DFT results

r²SCAN predicts that cleavage fracture on a (0001) plane decorated with Pt_Ru substitutional defects in ruthenium (P63/mmc) (Pt in the uncleaved crystal, Pt areal density 3.95 nm⁻², i.e. 1 per 4 primitive 2D cells, uncharged cell, interlayer spacing 2.13 Å at the cut) has a Pt Bader charge of -0.55 e, a closest Pt-Ru contact of 2.678 Å and an out-of-plane expansion at the sheet of -0.01 Å.